Formula, Case, Theory, Remark, Result
clean (0001)-oriented α-Al2O3 surface, "F atom (bonded to C; F-C 1.33 Å; one of 3 alike) of intact adsorbed hexafluorobutadiene, coverage = 0.73/nm2", PBEsol ΔSCF on r2SCAN+rVV10 geometries, not checked against measurements, F 1s XPS chemical shift with respect to the F atom of gas-phase C4F6 that is bound to C and lies 1.31 Å from its non-hydrogen neighbour -2.50 eV
"hydroxylated monoclinic HfO2(-111), with 2.3 terminal OH and 2.3 bridging OH per nm²", "F atom (bonded to B) of intact adsorbed BF3, coverage 0.76 per nm²", HSE06 ΔSCF on r2SCAN+rVV10 geometries, not checked against measurements, F 1s core-electron binding energy shift (ΔCEBE) relative to F bound to B in an isolated BF3 molecule -3.40 eV
α-cristobalite SiO2(101) slab with single (Q3) silanols at a coverage of 4.9 nm⁻², "F atom (in CF2O; bonded to C; one of 2 alike) of reacted COF2 (turned into CHF2O2 (with OH from the slab, on Si)), coverage = 0.61/nm2", HSE06 ΔSCF on r2SCAN+rVV10 geometries, not checked against measurements; other products may be lower, F 1s core-electron binding energy shift (ΔCEBE) relative to F bound to C in an isolated COF2 molecule -2.56 eV